Computed values

Formula; Space group; Case; Method; Remark; Defect formation enthalpy ΔHf [eV]
tetragonal Sc2AgGa2 intermetallic; P4/mbm; neutral H_i, 30-atom cell, from the pure elements; rev-vdW-DF2; doubtful: it includes the strain energy of another functional's geometry; -0.37
triclinic Pb7SeTe6; P-1; neutral V_Pb (site 1 of 4), 28-atom cell, from the pure elements; r2SCAN meta-GGA; doubtful; 2.08
trigonal EuMn2As2 (europium manganese arsenide); P-3m1; neutral V_Eu, 30-atom cell, from the pure elements; HSE06 hybrid DFT; doubtful: it includes the strain energy of another functional's geometry; 3.72
monoclinic Mg3Hf2TaN6 (magnesium hafnium tantalum nitride); C2/m; neutral O_i, 36-atom cell, from the pure elements; r2SCAN meta-GGA; -; -0.25
Ag6InAl; R-3; neutral In vacancy, 32-atom cell, from the pure elements; PET-OMat-S (machine-learned potential); -; 1.08
tetragonal ScHf2Al9 intermetallic; P4/mmm; neutral V_Al (site 4 of 4), 24-atom cell, from the pure elements; PET-OMAD-S (machine-learned potential); -; 1.40
rhombohedral Mg3Sc6O (magnesium scandium oxide); R-3m; neutral Sc_Mg, 40-atom cell, from the pure elements; r2SCAN meta-GGA; -; -0.12
monoclinic FeNiSb6 (iron nickel antimonide); C2/m; neutral Sb_i, 32-atom cell, from the pure elements; HSE06 hybrid DFT; doubtful: it includes the strain energy of another functional's geometry; 1.63
tetragonal Ta2NbIr intermetallic; P4_2/mmc; neutral Ta_Ir, 32-atom cell, from the pure elements; r2SCAN meta-GGA; -; 2.01
Sr2Au4Ge3As; P-4m2; neutral Ge vacancy (4-fold site), 30-atom cell, from the pure elements; r2SCAN meta-GGA; -; -0.07
Y2H2ClI3; P3m1; neutral Y vacancy (site 1 of 2), 32-atom cell, from the pure elements; rVV10; -; 8.23
triclinic Ta3Ti2VC6 (tantalum titanium vanadium carbide); P-1; neutral N_i, 24-atom cell, from the pure elements; DFT-LDA; doubtful: it includes the strain energy of another functional's geometry; 2.79
orthorhombic SnGa2O4 (tin gallium oxide); Ama2; neutral He_i, 42-atom cell, from the pure elements; DFT-LDA; doubtful: it includes the strain energy of another functional's geometry; 0.15
tetragonal Sc5ZrIn4 intermetallic; P4/mmm; neutral In_Sc (site 3 of 3), 40-atom cell, from the pure elements; r2SCAN meta-GGA; -; -0.15
trigonal HgZn5S6 (mercury zinc sulfide); P3m1; neutral V_Zn (site 3 of 5), 36-atom cell, from the pure elements; MS1; doubtful: it includes the strain energy of another functional's geometry; 4.11
monoclinic Ga8N7P; Cm; neutral V_Ga (site 4 of 6), 32-atom cell, from the pure elements; r2SCAN meta-GGA; -; 3.59
tetragonal Ca2PtPd3Si4 (calcium platinum palladium silicide); P-4m2; neutral Pt_Pd (5-fold site), 40-atom cell, from the pure elements; DFT (PBEsol); -; -0.59
Nb4SnC2S; P-6m2; neutral C-on-S antisite, 32-atom cell, from the pure elements; PET-OMAD-S (machine-learned potential); -; 2.01
tetragonal Mo3Si4 (molybdenum silicide); I4/mmm; neutral V_Mo (10-fold site), 35-atom cell, Si-rich; r2SCAN+SOC; doubtful: it includes the strain energy of another functional's geometry; 3.31
tetragonal SrMgPt2Zn intermetallic; I-4m2; neutral Zn_Mg, 25-atom cell, from the pure elements; DFT (PBEsol); -; 0.34
tetragonal Y6ZnGeN8; P-42m; neutral V_N (next to 1 Ge), 32-atom cell, from the pure elements; r2SCAN meta-GGA; -; 2.57
hexagonal Zr6FeAl2 intermetallic; P-62m; neutral V_Al, 27-atom cell, from the pure elements; r2SCAN meta-GGA; -; 2.79
orthorhombic CdZn2Te3 (cadmium zinc telluride); C222_1; neutral V_Zn (site 2 of 2), 24-atom cell, from the pure elements; r2SCAN+rVV10; -; 2.63
zinc blende AlAs; F-43m; neutral V_Al, 54-atom cell, As-rich; PBEsol+D3; doubtful: it includes the strain energy of another functional's geometry; 3.15